Calculated properties

- Zr5Sb3P [P63/mcm]: DFT-r2SCAN unit-cell parameter a 8.522 Å, lattice parameter c 6.009 Å
- Cu3SbSe4 [I-42m], Mo substituting for Cu (site 1 of 2), 16.7% Mo: PBEsol+DMFT largest paramagnetic-state d-shell local moment at long times 0.808 μ_B, largest instantaneous d-shell magnetic moment 1.903 μ_B
- CuGe2As3(010) [Cc], 5.9 Å thin film: DFT-r2SCAN average nearest-neighbour interatomic distance 2.366 Å, extent of the slab's atomic coordinates along the surface normal 4.376 Å, minimum atomic pair distance r_min 2.320 Å
- Co3IrNb2 [P63/mmc]: DFT (LDA) D(E) averaged from about 0.4 eV below to about 0.4 eV above E_F 1.315 states/eV per atom